At the DFT-r2SCAN level, a Zn atom (bonded to 4 O at 1.92 to 2.09 Å) in InGaZnO4 (amorphous, low density, 5.24 g/cm³) (sample 4, generated by quenching, no defect introduced) (remark: such values missed their lab check; a learned potential made the glass) shows a ⁶⁷Zn quadrupole coupling constant (C_Q) of 19.1 MHz and an asymmetry η_Q of the quadrupole coupling tensor of 0.71. According to HSE06 + Boltzmann transport with a constant mean free path, SrAu2Ga2 intermetallic (P4/nmm) (geometry optimized at the r²SCAN level) (remark: the same calculation in r2SCAN missed its lab check; the mean Hall coefficient's sign depends on the scattering that is assumed; so anisotropic that a polycrystal's value can lie far from the mean) has an ordinary Hall coefficient for B ∥ a and ω_cτ ≪ 1 at 295 K (R_H < 0 for electrons) of 0.429 ×10⁻¹⁰ m³/C, an ordinary Hall resistivity per unit field ρ_H/B at 295 K for weak B along c (negative for electron-like conduction) of 0.197 ×10⁻¹⁰ m³/C and a direction-averaged ordinary low-field Hall coefficient R_H at 295 K (negative for electrons) of 0.352 ×10⁻¹⁰ m³/C. At the r2SCAN+rVV10 level, manganese-doped ZrO2, monoclinic P21/c polymorph, 3.12% cation-site substitution, 1.56% of O sites vacant as compensation (fully relaxed Zr31MnO63 supercell, one special quasi-random structure) shows an effective coordination number around Mn of 5.7, an average bond length l_av of Mn of 2.163 angstrom, an effective coordination number around Zr of 6.6, an average bond length l_av of Zr of 2.139 angstrom, an effective coordination number around O of 3.4 and an average bond length l_av of O of 2.140 angstrom. At the B2GP-PLYP-D3(BJ)//ωB97X-D3(BJ) level, the appearance of O⁺ from gaseous POF3 under electron impact (co-products: PF3 + 2 e⁻) (remark: not checked against measurements) shows an E_th (thermochemical, 0 K) of 19.15 eV.